First-principles data

Task: estimate the r2SCAN+rVV10 result for W3Mo5 in P4mm.
Answer: density of states within about 0.4 eV of the Fermi level 0.543 states/eV per atom

Task: estimate the PBEsol result for Sc2Pd2Ag in P4/mbm.
Answer: density of states within about 0.4 eV of the Fermi level 0.702 states/eV per atom

Task: estimate the LDA result for the Ba-Sr-Ir-Al compound BaSrIrAl in Cm.
Answer: density of states within about 0.4 eV of the Fermi level 0.767 states/eV per atom

Task: estimate the PBEsol result for Zn substituting for Cu in PtPd6Cu in P4/mmm (1 in 4).
Answer: density of states within about 0.4 eV of the Fermi level 1.396 states/eV per atom

Q: What does r2SCAN give for Nb on the Ti site in Ti-Rh-Al compound Ti₆Rh₇Al₁₆ in Fm3̄m (1 in 6)?
A: The density of states within about 0.4 eV of the Fermi level is 0.429 states/eV per atom.

Task: estimate the HSE06 result for the Sc-Zr-Zn compound ScZrZn₂ in Fm3̄m.
Answer: density of states within about 0.4 eV of the Fermi level 0.587 states/eV per atom

Task: estimate the r2SCAN result for Ti₂FeIr₂PdGa₂ in P4̄m2.
Answer: density of states within about 0.4 eV of the Fermi level 0.400 states/eV per atom

Q: What does r2SCAN give for a neutral Mg vacancy defect in Mg-La-Al compound Mg₂La₃Al₇ in R3̄m (48-atom cell)?
A: The density of states within about 0.4 eV of the Fermi level is 0.399 states/eV per atom.

Task: estimate the r2SCAN result for Nb on the vanadium site in 1T-vanadium diselenide (1 in 9).
Answer: density of states within about 0.4 eV of the Fermi level 0.500 states/eV per atom, spin polarisation near the Fermi level 73.82 %, net spin moment of the cell 9.535 μB and largest spin moment on one atom 1.398 μB

Task: estimate the r2SCAN result for neutral interstitial C in barium lanthanum titanium oxide Ba₂LaTi₂O₇ in I4/mmm (24-atom cell).
Answer: density of states within about 0.4 eV of the Fermi level 0.140 states/eV per atom

Q: What does r2SCAN+SOC give for a neutral Ca-on-Pt antisite (4-fold site) in Ca2RhPt3Si4 in P-4m2 (40-atom cell)?
A: The density of states within about 0.4 eV of the Fermi level is 0.399 states/eV per atom.

Task: estimate the HSE06 result for S on the Te site in Bi₂O₂Te (bismuth oxytelluride) in I4/mmm (1 in 5).
Answer: density of states within about 0.4 eV of the Fermi level 0.010 states/eV per atom

Task: estimate the rVV10 result for a neutral Nb-on-Co antisite defect in Nb-Co-Al compound NbCoAl₅ in P4/mmm (28-atom cell).
Answer: density of states within about 0.4 eV of the Fermi level 0.553 states/eV per atom

Q: What does vdW-DF-cx give for a neutral Pd vacancy defect (site 3 of 5) in V-Pd-Ga compound VPd₁₄Ga in P4/mmm (32-atom cell)?
A: The density of states within about 0.4 eV of the Fermi level is 1.181 states/eV per atom, the spin polarisation near the Fermi level is 12.16 %, the net spin moment of the cell is 1.651 μB and the largest spin moment on one atom is 0.957 μB.

Task: estimate the PBEsol result for the Mg-Pt-Zn compound Mg₅PtZn₄ in P4/mmm.
Answer: density of states within about 0.4 eV of the Fermi level 0.299 states/eV per atom

Q: What does OFR2 give for Zr2Mo2SiGe in P21/m?
A: The density of states within about 0.4 eV of the Fermi level is 0.472 states/eV per atom.

Q: What does OFR2 give for Cd on the Ir site in Cu3Au-type TiIr₃ (1 in 24)?
A: The density of states within about 0.4 eV of the Fermi level is 0.704 states/eV per atom.

Q: What does HSE06 give for Pb on the In site (site 1 of 5) in In₅AlN₄As₂ in P3m1 (1 in 15)?
A: The density of states within about 0.4 eV of the Fermi level is 0.109 states/eV per atom.

Q: What does r2SCAN+SOC give for Ir on the Al site in A15 triniobium aluminide in Pm3̄n (1 in 8)?
A: The density of states within about 0.4 eV of the Fermi level is 1.069 states/eV per atom.

Q: What does r2SCAN+rVV10 give for a neutral Si vacancy defect in zirconium zinc silicide Zr₂ZnSi in Amm2 (28-atom cell)?
A: The density of states within about 0.4 eV of the Fermi level is 0.700 states/eV per atom.

Q: What does PBEsol give for Y4CuIn in P21/m?
A: The density of states within about 0.4 eV of the Fermi level is 1.047 states/eV per atom.

Q: What does N12 give for the La-Pd-Ag compound La₄Pd₃Ag in Pmm2?
A: The density of states within about 0.4 eV of the Fermi level is 1.014 states/eV per atom.

Q: What does r2SCAN give for Fe2CoGe in F-43m?
A: The density of states within about 0.4 eV of the Fermi level is 0.576 states/eV per atom, the spin polarisation near the Fermi level is -24.63 % and the largest spin moment on one atom is 2.799 μB.

Q: What does OFR2 give for Au substituting for Pt (12-fold site) in CoPt2 in P-62m (1 in 18)?
A: The density of states within about 0.4 eV of the Fermi level is 1.076 states/eV per atom, the spin polarisation near the Fermi level is -56.97 %, the net spin moment of the cell is 24.49 μB and the largest spin moment on one atom is 2.094 μB.